Within r2SCAN, orthorhombic C7Lu5Re2 [Cmmm, orthorhombic] is found to have a per-atom electron population of the occupied C(2p) states of 3.2 and an E_F-referenced center of mass of the occupied C 2p partial DOS of -4.43 eV. Within r2SCAN, monoclinic C6NbTa2U3 [C2/m, monoclinic] is found to have a per-atom electron population of the occupied U(6d) states of 2.6, a per-atom electron population of the occupied U(5f) states of 2.8, an E_F-referenced center of mass of the occupied U 5f partial DOS of -1.21 eV, a per-atom electron population of the occupied Ta(5d) states of 3.5, a per-atom electron population of the occupied Nb(4d) states of 3.7 and a per-atom electron population of the occupied C(2p) states of 3.1. Within r2SCAN, hexagonal CeGe3Nb [P63/mmc, hexagonal] is found to have a per-atom electron population of the occupied Ge(4s) states of 1.3, an E_F-referenced center of mass of the occupied Ge 4s partial DOS of -9.05 eV, a per-atom electron population of the occupied Ge(4p) states of 2.7 and an E_F-referenced center of mass of the occupied Ge 4p partial DOS of -3.29 eV. Li2RhGa [F-43m] was studied in r2SCAN, where its per-atom electron population of the occupied Rh(4d) states equals 8.6, its E_F-referenced center of mass of the occupied Rh 4d partial DOS equals -2.23 eV, its per-atom electron population of the occupied Ga(4s) states equals 1.3, its E_F-referenced center of mass of the occupied Ga 4s partial DOS equals -6.78 eV, its per-atom electron population of the occupied Ga(4p) states equals 2.4 and its E_F-referenced center of mass of the occupied Ga 4p partial DOS equals -2.71 eV. hexagonal MoSe4Te4W3 [P-6m2, hexagonal] was studied in r²SCAN+rVV10, where its per-atom electron population of the occupied W(5d) states equals 5.1, its occupied W 5d band centre relative to the VBM equals -2.75 eV, its per-atom electron population of the occupied Mo(4d) states equals 5.2, its occupied Mo 4d band centre relative to the VBM equals -3.27 eV, its per-atom electron population of the occupied Te(5s) states equals 1.8 and its occupied Te 5s band centre relative to the VBM equals -11.38 eV. Within r2SCAN, monoclinic PS2Y4 [C2/m, monoclinic] is found to have a per-atom electron population of the occupied Y(4d) states of 2.1, an E_F-referenced center of mass of the occupied Y 4d partial DOS of -2.70 eV, a per-atom electron population of the occupied P(3p) states of 3.9, an E_F-referenced center of mass of the occupied P 3p partial DOS of -3.13 eV, a per-atom electron population of the occupied S(3p) states of 4.6 and an E_F-referenced center of mass of the occupied S 3p partial DOS of -5.09 eV. orthorhombic Al5MgPt2 [Immm, orthorhombic] was studied in r2SCAN, where its per-atom electron population of the occupied Pt(5d) states equals 9.1, its E_F-referenced center of mass of the occupied Pt 5d partial DOS equals -4.54 eV, its per-atom electron population of the occupied Al(3p) states equals 2.3 and its E_F-referenced center of mass of the occupied Al 3p partial DOS equals -4.13 eV. monoclinic Ca4GaIn [C2/c, monoclinic] was studied in r2SCAN, where its per-atom electron population of the occupied In(5s) states equals 1.6, its E_F-referenced center of mass of the occupied In 5s partial DOS equals -5.13 eV, its per-atom electron population of the occupied In(5p) states equals 3.8, its E_F-referenced center of mass of the occupied In 5p partial DOS equals -0.98 eV, its per-atom electron population of the occupied Ga(4s) states equals 1.6 and its E_F-referenced center of mass of the occupied Ga 4s partial DOS equals -5.71 eV. rhombohedral Ga2H8KRb [R-3, rhombohedral] was studied in r2SCAN, where its per-atom electron population of the occupied Rb(4p) states equals 6.0, its occupied Rb 4p band centre relative to the VBM equals -8.83 eV, its per-atom electron population of the occupied K(3p) states equals 6.0, its occupied K 3p band centre relative to the VBM equals -11.84 eV, its per-atom electron population of the occupied Ga(4s) states equals 0.9 and its occupied Ga 4s band centre relative to the VBM equals -5.17 eV. monoclinic CoPTa2 [P21/m, monoclinic] was studied in r2SCAN, where its per-atom electron population of the occupied Ta(5d) states equals 4.1, its E_F-referenced center of mass of the occupied Ta 5d partial DOS equals -2.98 eV, its per-atom electron population of the occupied Co(3d) states equals 7.9, its E_F-referenced center of mass of the occupied Co 3d partial DOS equals -2.32 eV, its per-atom electron population of the occupied P(3p) states equals 3.7 and its E_F-referenced center of mass of the occupied P 3p partial DOS equals -5.56 eV. monoclinic BaCaF7Ni [P21/c, monoclinic] was studied in r²SCAN+U, where its per-atom electron population of the occupied Ba(5p) states equals 6.0, its occupied Ba 5p band centre relative to the VBM equals -8.57 eV, its per-atom electron population of the occupied Ni(3d) states equals 7.7, its occupied Ni 3d band centre relative to the VBM equals -4.21 eV, its per-atom electron population of the occupied F(2p) states equals 5.7 and its occupied F 2p band centre relative to the VBM equals -1.67 eV. NaLa2OsO6 [P21/c] was studied in r2SCAN, where its per-atom electron population of the occupied O(2p) states equals 4.9 and its occupied O 2p band centre relative to the VBM equals -3.37 eV.